| crystal | symmetry | case | theory | remark | result |
|---|---|---|---|---|---|
| Pt2Al3 | P-3m1 | Pt vacancy | LAK + defect scattering theory | not checked against measurements; spin-orbit coupling would change it | Δρ$_0$,avg/c in the dilute limit 14.4 μΩ cm per at.% |
| an isolated pair of neutral Pd atoms | - | lowest electronic state found | scalar-relativistic r2SCAN | - | splitting between the two lowest-energy electron configurations found (R = 1.6 Å) 0.21 eV; splitting between the two lowest-energy electron configurations found (R = 1.8 Å) 0.13 eV; splitting between the two lowest-energy electron configurations found (R = 2 Å) 0.13 eV; splitting between the two lowest-energy electron configurations found (R = 2.2 Å) 0.19 eV; splitting between the two lowest-energy electron configurations found (R = 2.4 Å) 0.56 eV |